Computed values

SiMe3Cl adsorbed on bare Cu2O(111), coverage 0.81 per nm², reacted: split into SiC3H9 (on Cu and O) and Cl (on Cu), 1 Si-Cl bond opened by rev-vdW-DF2//r2SCAN+rVV10 (remark: not checked against measurements; other products may be lower) => reactive adsorption energy relative to the gas-phase molecule (negative = exothermic) -1.64 eV
BCl3 on the bare ruthenium (0001) surface, coverage 0.99 per nm², reacted: split into BCl2 (on Ru) and Cl (on Ru), 1 B-Cl bond opened by vdW-DF2 (remark: the same calculation in r2SCAN+rVV10 missed its lab check; other products may be lower) => reactive adsorption energy relative to the gas-phase molecule (negative = exothermic) -1.43 eV
HCl on the α-Al2O3(0001) facet, hydroxylated with 5.1 terminal and 5.1 bridging OH per nm², coverage 0.73 per nm², reacted: split into Cl (unbound) and H (on O), 1 Cl-H bond opened by r2SCAN+rVV10 (remark: not checked against measurements; other products may be lower) => reactive adsorption energy relative to the gas-phase molecule (negative = exothermic) -1.20 eV
AlMe3 adsorbed on β-Si3N4(0001) with 6.0 F and 6.0 NH per nm², coverage 0.67 per nm², reacted: split into AlC2H6F (with F from the surface, unbound) and CH3 (on Si), 1 Al-C bond opened by r2SCAN+rVV10 (remark: not checked against measurements; counts from the monomer, though the vapour can be largely dimers; other products may be lower) => reactive adsorption energy relative to the gas-phase molecule (negative = exothermic) -0.95 eV
Al(NMe2)3 adsorbed on bare anatase TiO2(101), coverage 0.86 per nm², reacted: split into AlC4H12N2 (on O and Ti) and C2H6N (on Ti), 1 Al-N bond opened by HSE06-D3//r2SCAN+rVV10 (remark: not checked against measurements; counts from the monomer, though the vapour can be largely dimers; other products may be lower) => reactive adsorption energy relative to the gas-phase molecule (negative = exothermic) -3.65 eV
Hf(OEt)4 adsorbed on dried amorphous SiO2, with strained, exposed Si and 1.4 free OH per nm², coverage 0.34 per nm², reacted: split into HfC6H15O3 (on O and Si) and C2H5O (on Si), 1 Hf-O bond opened by r2SCAN+rVV10 (remark: this method missed its lab check; one small patch, and a learned potential made the glass; counts from the monomer, though the vapour can be largely dimers; the surface is metastable, as it has a lower form; other products may be lower) => reactive adsorption energy relative to the gas-phase molecule (negative = exothermic) -5.61 eV
acetylacetone (enol) adsorbed on Si(100)-(2×1), with one OH and one H on each dimer, and every OH on the same side of the row, coverage 0.85 per nm², reacted: 1 of its O on 1 Si, 1 of its C on 1 Si, inserted into a surface bond, and in the surface 1 Si-Si bond opened by RPBE-D3//r2SCAN+rVV10 (remark: not checked against measurements; other products may be lower) => reactive adsorption energy relative to the gas-phase molecule (negative = exothermic) -0.75 eV
SiMe3Cl adsorbed on fluorinated wurtzite ZnO(10-10), with 11.9 F per nm², coverage 0.75 per nm², reacted: split into SiC3H9 (on F) and Cl (on Zn), 1 Si-Cl bond opened by rev-vdW-DF2//r2SCAN+rVV10 (remark: not checked against measurements; the surface is metastable, as it has a lower form; other products may be lower) => reactive adsorption energy relative to the gas-phase molecule (negative = exothermic) -1.26 eV
SiMe3(OEt) adsorbed on bare θ-TaN(0001), ending in Ta, coverage 1.12 per nm², reacted: split into SiC4H11O (on Ta), CH2 (on Ta) and H (on Ta), 1 Si-C and 1 C-H bonds opened by vdW-DF2 (remark: the same calculation in r2SCAN+rVV10 missed its lab check; the surface is metastable, as it has a lower form; other products may be lower) => reactive adsorption energy relative to the gas-phase molecule (negative = exothermic) -2.91 eV
Zr(NMe2)4 adsorbed on Si0.5Ge0.5(100), with OH on each dimer's Si and H on its Ge, on alternate sides of the row, coverage 0.82 per nm², reacted: ZrC8H25N4 (with H from the surface, on O) by RPBE-D3//r2SCAN+rVV10 (remark: not checked against measurements; one random arrangement of the alloy; other products may be lower) => reactive adsorption energy relative to the gas-phase molecule (negative = exothermic) -2.23 eV
SiMe3(NHSiMe3) adsorbed on bare RuAl(110), coverage 1.00 per nm², reacted: split into Si2C5H16N (on Ru) and CH3 (on Ru), 1 Si-C bond opened by vdW-DF2 (remark: the same calculation in r2SCAN+rVV10 missed its lab check; other products may be lower) => reactive adsorption energy relative to the gas-phase molecule (negative = exothermic) -0.41 eV
SiH4 on Mo(110) with one threefold-hollow O per two surface Mo atoms in a (2×1) arrangement, coverage 0.89 per nm², reacted: split into SiH3 (on O) and H (on Mo), 1 Si-H bond opened by r2SCAN+rVV10 (remark: not checked against measurements; other products may be lower) => reactive adsorption energy relative to the gas-phase molecule (negative = exothermic) -1.34 eV